Calculated properties

Crystal; Case; Theory; Remark; log10 of the Ru(0001)/SiO₂ uptake rate ratio at 150 °C; log10 of the Ru(0001)/SiO₂ uptake rate ratio at 250 °C
clean Ru(0001) compared with amorphous SiO₂ with an OH density of 4.1 nm⁻²; "initial uptake of (2,4-dimethylpentadienyl)(ethylcyclopentadienyl)ruthenium after the inhibitor (dimethylamino)trimethylsilane (100 Pa; a full layer wherever it stays), precursor partial pressure 10 Pa"; transition-state theory on optB88-vdW//r²SCAN+rVV10 (no better than guessing on published processes); "r2SCAN+rVV10 missed its lab check on sticking probabilities; first steps on ideal surfaces, not a film's selectivity; one patch of a glass that a learned potential made; the slab has a lower form; this approach missed its lab check on selectivity; uptake on Ru(0001) may be too high; uptake on SiO2 is rough"; 19.7; 16.0